Simulation summary

[r²SCAN-D4//ωB97X-D3(BJ)] gas-phase dissociation ZnCl2(py) → ZnCl(py) + Cl, py: pyridine (remark: not checked against measurements): ΔE_diss(0 K) = 4.71 eV
[transition-state theory on ωB97M-V//r²SCAN+rVV10] Si(100)-2×1:Cl, with a single Cl on every dimer atom, SiH3Cl adsorbed, surface cell area 1.18 nm², p = 10 Pa (remark: not checked against measurements): log10 of the equilibrium site occupancy (fraction of sites) by the intact molecule at 250 °C, neglecting reactions = -9.1
[r²SCAN+rVV10] initially clean TiN(100) with 8.4 nm⁻² of N replaced, each by 2 O, removal of one surface atom as NO(g), in-plane supercell area: 0.71 nm2 (remark: not checked against measurements; a rebuilt layer, which a real surface needn't reach; an upper bound): energy required for removal at the least strongly held site found, any ligands being taken from the surface = 10.26 eV
[r2SCAN] antipolar orthorhombic (Pbca) HfO2, clamped to the polar phase's (011) plane at -2% biaxial strain, in its own lowest orientation (remark: not checked against measurements): calculated band gap = 4.9 eV
[r²SCAN+rVV10//rev-vdW-DF2] reaction H2* → 2 H* on Si/Ti-terminated C54-TiSi2(131) (axes a < b < c) (remark: not checked against measurements): reaction energy at infinite separation of the adsorbed species = -0.08 eV
[LAK on r²SCAN geometries] reduced-density amorphous InGaZnO₄ (ρ = 4.75 g cm⁻³), O atom (bonded to 2 Ga and 1 Zn; to 1 In, 2 Ga and 1 Zn without the defect; 2.93 Å from the defect) at an O vacancy (charge 0; the missing O was bonded to 2 In and 1 Zn; nearest metals In at 2.1 Å, In at 2.2 Å, Zn at 2.5 Å, Zn at 2.8 Å and Zn at 3.6 Å) (remark: such values missed their lab check; a learned potential made the glass): ¹⁷O NMR quadrupolar coupling parameter C_Q = 4.18 MHz
[DD-PBE0 on HSE06 geometries] wurtzite AlN (P6₃mc, no. 186), oxygen atom occupying a nitrogen lattice site, charge 0, spin 1/2, about Cs symmetry, nucleus: Al with 4 N at 1.87 to 1.91 Å, 3.11 Å from the atom with the most spin, mean of 2 alike (remark: this charge is never the stable one; the isotropic part lacks core polarization): isotropic component of the aluminum-27 hyperfine interaction = 30.0 MHz, axial part b of the aluminum-27 hyperfine interaction (A∥ = A_iso + 2b) = 1.33 MHz
[ωB97M-V//r²SCAN+rVV10] amorphous SiO2 with 4.1 OH per nm², reaction [C4H11O2Si]* + Mo(CO)6 → [C4H11O2Si]Mo(CO)5* + CO at a full inhibitor layer of butyltrihydroxysilane (bound by Si(nBu)(OH)3 + H* → SiC4H11O2* + H2O; 2.8 per nm²), 1.45 nm² cell (remark: not checked against measurements; one patch of a glass that a learned potential made; the separated products may be too high; the slab has a lower form): ΔE_rxn (separated reactants → separated products) = 0.24 eV
[transition-state theory with Eckart tunneling on ωB97M-V//ωB97X-D3(BJ)] TiF₃ + HF abstraction channel of the gas-phase H + TiF₄ reaction (remark: not checked against measurements): common logarithm of the high-pressure limiting rate coefficient in cm³ molecule⁻¹ s⁻¹ at 100 °C = -21.2, common logarithm of the high-pressure limiting rate coefficient in cm³ molecule⁻¹ s⁻¹ at 200 °C = -18.8, common logarithm of the high-pressure limiting rate coefficient in cm³ molecule⁻¹ s⁻¹ at 300 °C = -17.2, common logarithm of the high-pressure limiting rate coefficient in cm³ molecule⁻¹ s⁻¹ at 400 °C = -16.1
[PBEsol on rescaled r²SCAN geometries] TaN (P6̄2m, no. 189), O at a vacancy trap on the N sublattice (remark: not checked against measurements): log₁₀ c_v for 50% O trapping at 100 °C (c_v in vacancies per host atom) = -26.7, log₁₀ c_v for 50% O trapping at 400 °C (c_v in vacancies per host atom) = -15.1, log₁₀ c_v for 50% O trapping at 800 °C (c_v in vacancies per host atom) = -9.7
[rev-vdW-DF2] bare wurtzite ZnO(10-10), ordered monolayer of the thiol C10H5F17S (R-SH → RS* + H*, R = 1H,1H,2H,2H-perfluorodecyl, H* on a surface anion), 1.99 molecules per nm², 1 per cell (remark: not checked against measurements): reaction energy per molecule relative to the uncoated surface and gas-phase molecules (negative = favorable) = -2.57 eV, grafting energy per unit area from the vapour onto the ungrafted surface (negative = favourable) = -5.1 eV/nm²
[r2SCAN] C dangling bond (backed by three Si, a C adatom over a second-layer C) near the interface of nitrided SiO2 on the polar faces of 4H-SiC, 0.5 Å into the amorphous SiO2 from interface 1, the Si face, (0001), of 4H-SiC against nitrided SiO2, total charge +1, reaction: C-H + H on an anion → bare C + H2 (remark: one path at one site in one model; the bonds that change differ from those named; an end point may not be fully relaxed; the path dips below its start; the reactants have a lower arrangement; the same calculation in HSE06 missed its lab check): total-energy change from initial to final state = 0.08 eV
[transition-state theory on r²SCAN+rVV10] bare Co(0001), tricarbonyl(trimethylenemethane)ruthenium adsorbed on a full inhibitor layer of 3-hexyne (bound by hexyne → C6H9* + ½ H2; 3.4 per nm²), 1.47 nm² cell, gas at 10 Pa (remark: not checked against measurements; with estimated vibrations): log10 of the equilibrium site occupancy (fraction of sites) by the intact molecule at 250 °C, neglecting reactions = -9.5
[r2SCAN] non-crystalline In–Ga–Zn oxide with [In]:[Ga]:[Zn] = 2:1:2, O atom (bonded to 1 In, 1 Ga and 1 Zn; 3.01 Å from the defect) at an O vacancy (charge 0; the missing O was bonded to 1 In, 1 Ga and 1 Zn; nearest metals Ga at 1.5 Å, Zn at 1.6 Å, In at 2.2 Å, Zn at 3.3 Å and Zn at 3.4 Å) (remark: such values missed their lab check; a learned potential made the glass): ¹⁷O NMR quadrupolar coupling parameter C_Q = 4.62 MHz, asymmetry parameter η of the electric field gradient tensor = 0.52
[r²SCAN+rVV10] polar orthorhombic (Pca21) Hf0.5Zr0.5O2 with La on 6.25% of the cation sites, Ge on 3.12% of the cation sites and compensating vacancies on 1.56% of the O sites, stress-free, one quasi-random Zr15Hf14La2GeO63 cell, uniform polarization reversal with the polar and spacer layers swapping roles (remark: includes an atom's hop to another site): average anion displacement relative to the cations = 0.542 Å, effective charge per anion over the polarisation reversal path = -1.96 e
[r2SCAN] water interstitial (H2O or 2 OH) in amorphous In-Ga-Zn oxide of atomic ratio In:Ga:Zn = 1:1:2, at a site beside a void where it rests at charge 0 as two hydroxyls, with O bonded to Ga at 1.86 Å, In at 2.21 Å, and O bonded to Zn at 1.96 Å, Zn at 2.11 Å, In at 2.22 Å (remark: a learned potential made the glass; not checked against measurements, and a related check on crystals missed; one site in one model): energy of the dissociated state (two OH groups) relative to the molecular state = -0.88 eV
[PBEsol (partly with r²SCAN force constants) + T-matrix] zinc-blende InP, tellurium atom occupying a phosphorus lattice site, in the q = +1 charge state (remark: not checked against measurements; the defect's scattering is probably a little low; a weak resonance can come from the cell's size): phonon-scattering resonance frequency f_res = 1.4 THz
[r²SCAN + defect scattering theory] Al₄Ca (I4/mmm, no. 139), off-center C_Al, Al 4e site (remark: not checked against measurements; a host atom left its site as it relaxed; may depend on the cell's size): average residual resistivity per at.% over crystal directions, dilute limit = 60.0 μΩ cm per at.%, a-axis residual resistivity per atomic percent in the dilute limit = 34.7 μΩ cm per at.%, specific residual resistivity along the c axis (dilute limit) = 111 μΩ cm per at.%
[HISS] Mg_In + H near the interface of amorphous Al₂O₃ on amorphous In₃GaZn₂O₈, distance from interface 1 into the amorphous In₃GaZn₂O₈: 2.4 Å (remark: one site in one model; includes a wider rearrangement of the stack; not checked against measurements): DFT reaction energy of passivation against H₂ molecules, E_F at mid-gap in amorphous In₃GaZn₂O₈ (negative values exothermic) = -2.14 eV
[TASK] interstitial H near the interface of amorphous HfO2 on amorphous InGaZn4O7, 4.7 Å into the amorphous HfO2 from interface 1, bonded to 1 O at charge +1, bonded to 3 Hf at charge -1 (remark: one site in one model; a metastable level in HSE06; the same calculation in HSE06 missed its lab check): 0/-1 CTL referenced to the VBM of amorphous InGaZn₄O₇ = 0.20 eV
[ωB97M-V//ωB97X-D3(BJ)] gas-phase dissociation VO(OiPr)2⁺ → VO(OiPr)⁺ + OiPr (remark: not checked against measurements): E_diss at 0 K = 3.89 eV
[HSE06] β-Ga2O3 (C2/m), vacancy of O, on the O site with 3 Ga neighbours at a mean 1.91 Å, net spin 0 μB at charge +2 and 1 μB at charge +1, in a metastable form at charge +2 (remark: one charge is never the lowest (negative U); such energies were too low in their lab check): vertical photoionization energy for electron emission from charge state +1 = 2.90 eV
[r²SCAN-D4//PBE0-D3(BJ)] the gas-phase reaction Ga(tBu)3 → Ga(tBu)2 + tBu (remark: not checked against measurements): bond dissociation enthalpy at 298 K = 214.3 kJ/mol
[scalar-relativistic CCSD(T)] an isolated pair of neutral C and I atoms, lowest electronic state found, relative to the separate atoms (remark: not checked against measurements; less sure, as one determinant describes the pair poorly; the basis may hold a barely bound electron too tightly): interaction energy ΔE_int at 0.15 Å = 10409.0 eV